At the r2SCAN+U level, double perovskite La2NiIrO6 shows an on-site magnetic moment m_Ni of 1.66 μB and an on-site magnetic moment m_Ir of -0.41 μB.
According to DFT-r2SCAN, KLi4Ag3F12 [Im-3] has an on-site magnetic moment m_Ag of 0.37 μB and an on-site magnetic moment m_F of 0.07 μB.